At the the Bethe-Salpeter equation for an X-ray absorption spectrum (on r²SCAN's bands) level, SrYF5 (C2/c, no. 15) (remark: at one of F's 3 sites) shows a cross-section at the first peak of the F K edge by the Bethe-Salpeter equation of 0.51 Mb.